First-principles data

r²SCAN with HSE06's shift gives amorphous Si72B22Ca6 oxide (remark: a learned potential made the glass) a calculated optical gap E_opt from Tauc extrapolation of 7.51 eV and an optical constant n at 633 nm of 1.474.
r²SCAN with HSE06's shift gives a-HfLuOx (Hf:Lu = 84:16) (remark: a learned potential made the glass) a calculated optical gap E_opt from Tauc extrapolation of 5.42 eV and an optical constant n at 633 nm of 2.056.